| Crystal | Space group | Case | Theory | Remark | Result |
|---|---|---|---|---|---|
| RhAl | Pm$\bar{3}$m | in shear on (112) along [-1-11], other stresses relaxed | DFT (r2SCAN) | - | length of the most stretched Rh–Rh bond at 38.5% shear strain 3.645 Å |
| Rh | Fm$\bar{3}$m | in compression along [100], other stresses relaxed | DFT (r2SCAN) | past the first instability in r2SCAN | Rh–Rh distance for the most elongated neighbor pair under 12% compressive strain 2.833 Å; Rh–Rh distance for the most elongated neighbor pair under 13% compressive strain 2.852 Å; Rh–Rh distance for the most elongated neighbor pair under 14% compressive strain 2.874 Å |